First-principles data

When CrMg4STe4 (I-4) is calculated with AM05, the magnetization M is 0.40 μB/atom.
We ran r²SCAN on PdCoIr2Si2 (P3m1) and found that its magnetization M is 0.18 μB/atom.